DFT results

## ordered BaS₀.₂₅Se₀.₇₅ [R3̄m, #166], neutral selenium-on-sulfur antisite defect (SeS), 32-atom cell
DFT (r2SCAN) results
theoretical max. energy gap near EF: 2.385 eV
theoretical E_gap (HOMO-LUMO): 2.385 eV

## Ca2PtAu [P4/mmm], (110) surface, 12.4 Å film
HSE03 results
remark: doubtful: it includes the strain energy of another functional's geometry
surface energy: 0.70 J/m²

## ScCoCuIn [F4̄3m, #216], neutral indium-on-copper antisite defect (InCu), 32-atom cell, from the pure elements
MACE-MPA-0 (machine-learned potential) results
defect formation enthalpy ΔHf: 0.73 eV

## MnFeGe [Pnma, #62]
DFT (PBEsol) results
net magnetization: 1.62 μB/atom

## RhPd3Ge4 [Pm], neutral Rh-on-Ge antisite (site 1 of 4), 32-atom cell, from the pure elements
DFT (PBEsol) results
defect formation enthalpy ΔHf: 2.52 eV

## CoCr₂Te₄ (110) [C2/m, #12], 11.2 Å film
DFT (r2SCAN) results
surface energy: 0.62 J/m²

## HfPdZn₂ (110) [F4̄3m, #216], 6.7 Å film
DFT (PBEsol) results
density of states within about 0.2 eV of the Fermi energy: 0.692 states/eV per atom

## Mg₂Pb₃S₄Se (112̄0) [R3̄m, #166], 4.0 Å film
HSEsol results
EA: 2.70 eV

## Sc₂MgGa [Fm3̄m, #225]
DFT (r2SCAN) results
cell length a: 6.864 Å
density ρ: 3.777 g/cm^3
nearest-neighbor distance averaged over all atoms: 2.972 Å
Mg–neighbour distance averaged over the 8 closest atoms: 2.972 Å

## Bi₂Te₃ [R3m, #160], sheet, 3 layers
GW (G0W0 from r2SCAN) results
theoretical direct band gap: 0.906 eV
measured: bulk Bi2Te3 (R-3m): smallest direct gap = 0.18 eV

## YNiAl₄Ge₂ (112̄0) [R3̄m, #166], 10.2 Å film
DFT (PBEsol) results
electron work function: 4.17 eV

## Mg14CuAl [P-6m2], neutral Mg vacancy (next to 12 Mg), 48-atom cell
hybrid DFT (HSE06) results
density of states within about 0.4 eV of the Fermi energy: 0.300 states/eV per atom

## AuCu₂ [I4/mmm, #139]
MACE-MPA-0 (machine-learned potential) results
volume: 14.1 Å3/atom

## ordered Hf₀.₇₅Zr₀.₂₅S₂ [R3̄m, #166]
DFT (LDA) results
volume: 21.5 Å3/atom

## Au₂Ag₈Zn [C2/m, #12]
DFT (PBEsol) results
volume: 16.5 Å3/atom

## YSb₄Te₇ [P3̄m1, #164], substitutional lead impurity at the antimony site (PbSb) (3-fold site), 1 in 12
rVV10 results
density of states within about 0.4 eV of the Fermi energy: 0.368 states/eV per atom

## TiSn4Se10, sheet
HISS results
EA: 5.57 eV

## SrNiGa₃ (100) [I4mm, #107], 10.7 Å film
v2-sregTM results
electron work function: 3.76 eV

## MgAg₃ZnGa [P2₁/m, #11]
r2SCAN+SOC results
formation energy: -0.05 eV/atom

## Tl₂Cu₂HfS₄ (010) [C2/m, #12], 3.7 Å film
DFT (PBEsol) results
theoretical direct band gap: 0.926 eV

## Y₃SbO₇ [Cmcm, #63], substitutional tin impurity at the antimony site (SnSb), 1 in 4
hybrid DFT (HSE06) results
remark: doubtful: a missing or small moment may come from starting with too little spin, or none
theoretical max. energy gap near EF: 4.912 eV
theoretical E_gap (HOMO-LUMO): 0.000 eV

## rock-salt InTe
DFT (PBEsol) results
density of states within about 0.4 eV of the Fermi energy: 0.431 states/eV per atom

## ordered Mg₂.₅Zn₀.₅N₂ [Pmmn, #59], substitutional silicon impurity at the nitrogen site (SiN) (6-fold site), 1 in 16
DFT (PBEsol) results
substitution energy E_sub: 3.93 eV

## TiMoSi [Pnma, #62]
DFT (PBEsol) results
formation energy: -0.68 eV/atom

## MgPSe₃, sheet
hybrid DFT (HSE06) results
cell length a: 6.415 Å
vertical distance between the top and bottom atoms: 3.422 Å

## KGaSe₂ [C2/c, #15]
r2SCAN+rVV10 results
formation energy: -1.08 eV/atom

## Zr₃PdNi₃As₄ [Pm, #6], neutral palladium-on-nickel antisite defect (PdNi) (11-fold site), 33-atom cell, from the pure elements
TM results
remark: doubtful: it includes the strain energy of another functional's geometry
defect formation enthalpy ΔHf: -0.12 eV

## RbPt2Se3 [R-3m], neutral Rb vacancy, 24-atom cell
DFT (PBEsol) results
theoretical max. energy gap near EF: 0.922 eV
theoretical E_gap (HOMO-LUMO): 0.000 eV

## HfNb5C4 [P-1], neutral C vacancy (next to 1 Hf and 5 Nb), 30-atom cell, from the pure elements
PET-OMAD-S (machine-learned potential) results
defect formation enthalpy ΔHf: 2.39 eV

## TiGe₂O₆ [C222, #21]
DFT (LDA) results
theoretical energy band gap: 4.26 eV

## IrRh₈ (001) [I4/mmm, #139], 5.7 Å film
mTASK results
electron work function: 4.33 eV

## ZnAs2 [P43212], (001) surface, 9.7 Å film
PET-OMAD-S (machine-learned potential) results
surface energy: 0.41 J/m²